Task: estimate the r2SCAN meta-GGA result for RbEuTe2O8 (C2/c).
Answer: Te 5s orbital occupancy per atom 0.7, centre of gravity of the occupied Te 5s states with respect to the top of the valence band -9.72 eV, Te 5p orbital occupancy per atom 1.3, centre of gravity of the occupied Te 5p states with respect to the top of the valence band -5.49 eV, O 2p orbital occupancy per atom 5.0 and centre of gravity of the occupied O 2p states with respect to the top of the valence band -2.42 eV

Task: estimate the r2SCAN meta-GGA result for Ga1 Ru4 Ti3 (#47).
Answer: Ga 4p orbital occupancy per atom 2.3 and Ga 4p-band center vs. EF (occupied states) -3.47 eV

Task: estimate the r2SCAN meta-GGA result for Au1 Ga1 V1 (#11).
Answer: Ga 4p orbital occupancy per atom 2.5 and Ga 4p-band center vs. EF (occupied states) -3.78 eV

Task: estimate the r2SCAN+U+rVV10 result for CsTl2MnCl5 (I4/mcm).
Answer: Cs 5p orbital occupancy per atom 6.0, centre of gravity of the occupied Cs 5p states with respect to the top of the valence band -6.58 eV, Tl 6s orbital occupancy per atom 1.9, centre of gravity of the occupied Tl 6s states with respect to the top of the valence band -3.13 eV, Tl 6p orbital occupancy per atom 0.8 and Mn 3d orbital occupancy per atom 5.2

Task: estimate the r2SCAN meta-GGA result for Ba1 La3 (#123).
Answer: Ba 5p orbital occupancy per atom 6.0, Ba 5p-band center vs. EF (occupied states) -14.45 eV, La 5d orbital occupancy per atom 2.3, La 5d-band center vs. EF (occupied states) -0.94 eV, La 4f orbital occupancy per atom 0.1 and La 4f-band center vs. EF (occupied states) -0.69 eV

Q: What does r2SCAN+rVV10 give for barium zirconium selenide (#62)?
A: The Ba 5p orbital occupancy per atom is 6.0, the centre of gravity of the occupied Ba 5p states with respect to the top of the valence band is -12.83 eV, the Zr 4d orbital occupancy per atom is 2.6, the Se 4p orbital occupancy per atom is 4.9 and the centre of gravity of the occupied Se 4p states with respect to the top of the valence band is -2.36 eV.

Task: estimate the r2SCAN+rVV10 result for C7H4O3Pb (#14).
Answer: Pb 6s orbital occupancy per atom 1.9, centre of gravity of the occupied Pb 6s states with respect to the top of the valence band -5.69 eV, Pb 6p orbital occupancy per atom 0.9, centre of gravity of the occupied Pb 6p states with respect to the top of the valence band -3.84 eV, H 1s orbital occupancy per atom 0.7 and centre of gravity of the occupied H 1s states with respect to the top of the valence band -5.94 eV

Q: What does r2SCAN meta-GGA give for Cu1 Fe2 Rh3 S8 (#160)?
A: The Cu 3d orbital occupancy per atom is 9.6, the centre of gravity of the occupied Cu 3d states with respect to the top of the valence band is -2.50 eV, the Fe 3d orbital occupancy per atom is 6.2, the centre of gravity of the occupied Fe 3d states with respect to the top of the valence band is -3.94 eV, the Rh 4d orbital occupancy per atom is 7.8 and the centre of gravity of the occupied Rh 4d states with respect to the top of the valence band is -2.95 eV.